DFT results

[PET-MAD-S 1.6 (machine-learned potential)] InBPAs [P-4m2]: elastic tensor component C44 = 56.75 GPa, ν (Hill average) = 0.280, empirical-model Hv = 7.210 GPa, polycrystalline longitudinal elastic wave velocity v_l = 5.547 km/s, S-wave velocity of the polycrystalline material = 3.067 km/s, θ_D^el = 381.7 K
[Tersoff (force field)] SiGe [Pm], (001) in-plane biaxial strain of +2%, no out-of-plane cell relaxation: total energy per atom referenced to zero strain = 11.01 meV atom⁻¹, direction-averaged in-plane stress σ_ip (positive for tension) = 3.984 GPa
[DFT-PBEsol] Pt2Mo [Immm], sheared by +1.5% between the [001] and [010] axes: density of states within about 0.2 eV of the Fermi energy = 0.599 states/eV per atom, average band velocity magnitude at E_F = 5.387 10⁵ m/s, total energy per atom referenced to zero strain = 2.151 meV atom⁻¹, shearing stress (τ) = 3.070 GPa
[RPBE] Hf2N2S [P63/mmc], (0001) in-plane biaxial strain of -4.5%, no out-of-plane cell relaxation: calculated E_g^dir = 2.285 eV
[DFT-PBE] InScN2 [Imma]: average electron effective mass = 0.13 m_0
[DFT-r2SCAN] SnCu4N4 [P-43m]: V/N = 11.9 Å3/atom
[DFT-PBE] Nb2S3Se [P3m1] (remark: doubtful: it includes the strain energy of another functional's geometry): ΔE_f = -1.04 eV/atom
[DFT-r2SCAN] alpha-quartz-type FePO4 [P3121] (remark: not the ground state): net magnetization = 0.83 μB per atom
[HSE06@PBE] AlGa2P3 [C222]: calculated bandgap energy = 2.30 eV
[mBJ] Al2GaScN4 [Pm], ε_biax = +1.6% in the (001) plane: orientationally averaged effective hole mass (harmonic average) = 3.402 m_0
[DFT-PBEsol] Pb4SSe2Te [Cm], (100) in-plane biaxial strain of +1.5%, no out-of-plane cell relaxation: average electron effective mass = 0.12 m_0
[DFT-PBEsol] YPd2B2C [I4/mmm]: ΔE_f = -0.54 eV/atom
[DFT-PBE] B2 rubidium chloride, ε_biax = +1% in the (110) plane: calculated bandgap energy = 5.07 eV; vs measured: unstrained RbCl (NaCl type, Fm-3m): band gap = 8.2 eV
[rSCAN] Zn2MgO3 [P63mc], at a pressure of 12 GPa: V/N = 11.0 Å3/atom
[DFT-PBEsol] PdNiOSe [Cm] (remark: doubtful: it includes the strain energy of another functional's geometry): ΔE_f = -0.27 eV/atom
[DFT-r2SCAN] LuSiGeNbO8 [I-4m2] (remark: doubtful): orientationally averaged effective hole mass (harmonic average) = 2.951 m_0
[LDA (VWN)] HfVAlC [P3m1], P3m1 order with 50% unlike pairs (remark: doubtful: it includes the strain energy of another functional's geometry): ΔE relative to the P-3m1 ordered structure (0% unlike pairs) = -1.618 meV atom⁻¹
[r2SCAN+rVV10] Fe2PCl [P4mm], +2% [110] uniaxial strain: density of states within about 0.2 eV of the Fermi energy = 0.552 states/eV per atom, average band velocity magnitude at E_F = 3.107 10⁵ m/s, spin polarization around the Fermi energy = -2.20 %, highest spin magnetic moment among all atomic sites = 2.639 μ_B
[DFT-r2SCAN] ZrSnO3 [R3m], ε_biax = -1% in the (0001) plane (remark: without LO-TO splitting): top zone-centre optical mode = 607 1/cm
[PW91] PtHgAs2 [R3m]: V/N = 25.6 Å3/atom
[GFN1-xTB (tight binding)] NbWS3Se [P3m1]: density of states within about 0.2 eV of the Fermi energy = 0.744 states/eV per atom, arithmetic mean of the Voigt and Reuss shear moduli = 19.52 GPa, isotropic Young's modulus in the Voigt–Reuss–Hill (VRH) scheme = 52.25 GPa, elastic tensor component C11 = 134.7 GPa, elastic tensor component C12 = 40.66 GPa, elastic tensor component C13 = 14.80 GPa
[DFT-PBE] HfIn3N4 [Pm-3m]: V/N = 13.1 Å3/atom
[DFT-PBE] HfWO4 [P2/c] (remark: doubtful: the average over energy may be far from the value at the Fermi level itself, and can even change the other way): density of states within about 0.4 eV of the Fermi energy = 0.228 states/eV per atom
[PET-OMat-S (machine-learned potential)] ζ-Zn13Fe, sheared by +1.5% between the [100] and [010] axes: total energy per atom referenced to zero strain = 0.443 meV atom⁻¹, shearing stress (τ) = 0.674 GPa